SiH2CH3 adsorbed on Si-terminated Mo3Si(110) precovered with 8.9 Si per nm², 1.35 nm² cell / rev-vdW-DF2 / nearest-neighbour distance from adsorbate Si to surface Si: 2.35 Å / d_C–H of the adsorbed species: 1.10 Å / d_C–Si of the adsorbed species: 1.88 Å / d_Si–H of the adsorbed species: 1.50 Å
SiHCl2 adsorbed on Si-terminated tetragonal MoSi2(112) precovered with 3.6 (Cp) per nm², 1.65 nm² cell / rev-vdW-DF2 (remark: the layer rearranges into a higher form than its reference, and a lower one may exist; the search may have missed a lower arrangement of the layer) / nearest-neighbour distance from adsorbate Si to surface Si: 2.39 Å / d_Cl–Si of the adsorbed species: 2.10 Å / d_Si–H of the adsorbed species: 1.49 Å